{"compound": "RuIr2Cu2Al4", "space_group": "I-4m2", "system": "(100) surface, 8.1 Å film", "method": "HSE06", "electronic density of states near the Fermi level (within about 0.2 eV) [states/eV per atom]": 0.342}